Q: What does DFT-r2SCAN give for the (100) surface of Zr2PdAl2 (space group P4/mbm) (16.2 Å film)?
A: The work function is 3.46 eV.